Simulation summary

| crystal | case | theory | remark | result |
|---|---|---|---|---|
| the reaction Ir(CH2CHCH2)(CO)3* → Ir(CH2CHCH2)(CO)2* + CO* on Ir(111) precovered with 3.1 CH2CHCH2 per nm² | 1.61 nm² cell | harmonic transition-state theory on r2SCAN+rVV10//rev-vdW-DF2 | the same calculation in rev-vdW-DF2 missed its lab check on clean surfaces' barriers; may be too fast, as any rise to the separated fragments isn't counted | common logarithm of the reaction probability per surface collision from the gas phase at 300 °C, layer blocking not included 0.0 |
| hexagonal GaN | Be_Ga–As_N center, charge 0, spin 1/2, about Cs symmetry, nucleus: As with 1 Be at 2.28 Å and 3 Ga at 2.29 to 2.30 Å, part of the defect and with the most spin | DD-PBE0 on HSE06 geometries | the isotropic part lacks core polarization | A_iso(⁷⁵As) 179 MHz; b(⁷⁵As) (anisotropic hf term, A∥ = a + 2b) 190 MHz |